First-principles data

We ran r2SCAN+rVV10 on tetragonal VFeSe2 [P-4m2] and found that its plasma frequency is 1.60 eV, its rms Fermi velocity is 2.01 ×10⁵ m/s, its resistivity times mean free path is 51.7 ×10⁻¹⁶ Ω m², its lowest plasma frequency is 0.30 eV, its highest plasma frequency is 1.94 eV and its resistivity times mean free path along best axis is 35.6 ×10⁻¹⁶ Ω m².